hybrid DFT (HSE06) run on m-zirconia, (F_O–Ti_Zr) defect complex, charge 0, spin 1/2, on the O site with 3 Zr at a mean 2.09 Å, about C1 symmetry, nucleus: Zr with 7 O at 2.06 to 2.29 Å, 3.38 Å from the atom with the most spin (remark: hardly checked against measurements for such a metal; the isotropic part is numerically unsure by about 3 MHz; the isotropic part lacks core polarization) finished: A(⁹¹Zr) principal value (smallest in magnitude) = -4.15 MHz, zirconium-91 principal hyperfine coupling (intermediate in magnitude) = -4.71 MHz, ⁹¹Zr hyperfine interaction tensor eigenvalue of greatest magnitude = -5.39 MHz